DFT results

vapor-phase abstraction reaction between CuCl and GeH$_{3}$ that yields a free Cu atom and GeH$_{3}$Cl; transition-state theory with Eckart tunneling on ωB97M-V//ωB97X-D3(BJ) (remark: not checked against measurements; overstated, as the saddle lies below the reactants); high-pressure-limit log₁₀(reaction efficiency per collision) at 100 °C: -0.3; high-pressure-limit log₁₀(reaction efficiency per collision) at 200 °C: -0.8; high-pressure-limit log₁₀(reaction efficiency per collision) at 300 °C: -1.2; high-pressure-limit log₁₀(reaction efficiency per collision) at 400 °C: -1.5
gas-phase dissociation Hf(SiH3)(NMe2)3 → Hf(NMe2)3 + SiH3; r2SCAN-D4//ωB97X-D3(BJ) (remark: not checked against measurements); BDE(0 K): 2.94 eV
reaction Al(Cp)* → Al* + (Cp)* on Al/Ru-terminated RuAl(110); harmonic transition-state theory on rev-vdW-DF2 (remark: this method missed its lab check on barriers; an adsorbate's ring lies on the surface, and has nearly left its metal); log10 of the rate constant of the forward reaction in s⁻¹ at 200 °C: 10.8; log10 of the rate constant of the forward reaction in s⁻¹ at 300 °C: 11.3; log10 of the rate constant of the forward reaction in s⁻¹ at 400 °C: 11.7
zinc sulfide (F$\bar{4}$3m), nitrogen on the sulfur sublattice at the S-core 30° Shockley partial dislocation, Burgers vector 1/6⟨112⟩, line along ⟨110⟩, glide plane (111), core structure: glide set, unreconstructed, one defect per 15.2 Å of line; HSE06 on r2SCAN geometries (remark: not checked against measurements; includes the potential of a charged line, which depends on the cell); +1/0 charge-state transition energy at the dislocation core, referenced to the bulk valence band edge: 1.94 eV; 0/-1 charge-state transition energy at the dislocation core, referenced to the bulk valence band edge: 2.01 eV